Simulation summary

Task: estimate the RPBE at r2SCAN's lattice result for the nitrogen–titanium complex (N_O–Ti_Mg) in cubic MgO (Fm-3m) (charge state +1, C_4v symmetry).
Answer: nitrogen–titanium bond distance in the defect center 1.816 Å